DFT results

| Formula | System | Method | Remark | E_B (bound if positive) relative to 2 separate interstitial H atoms at 5.4 Å in a-HfO₂, for E_F = E_VBM(a-In₂O₃) [eV] | Binding energy of 2 H atoms relative to separate interstitials 5.4 Å into amorphous HfO₂ (positive if bound), Fermi level at the amorphous In₂O₃ conduction-band edge [eV] |
|---|---|---|---|---|---|
| O vacancy decorated with 2 H atoms near the amorphous HfO₂/amorphous In₂O₃ interface | 2.0 Å into the amorphous HfO2 from interface 1 | HSE06 | one site in one model; a lower structure may be missing; the passivant doesn't stay bonded at the defect; not checked against measurements | 0.87 | 0.87 |